[optB88-vdW//rev-vdW-DF2] step in which adsorbed CH3CHC(O)CHC and adsorbed O react to give adsorbed CH2CHC(O)CHC and adsorbed OH on Ru(0001) (remark: the same calculation in rev-vdW-DF2 missed its lab check): E_act vs. separately adsorbed reactants = 1.42 eV
[rev-vdW-DF2] the reaction TaBr5* + SiCl3* → TaBr4* + SiBrCl3* on Si-terminated TaSi2(10-12) (remark: this method missed its lab check; the surface itself rearranges; the barrier may be far too high, as the path may not begin at the reactant's lowest pose; only an estimate, as no saddle converged): E_act vs. separately adsorbed reactants = 1.02 eV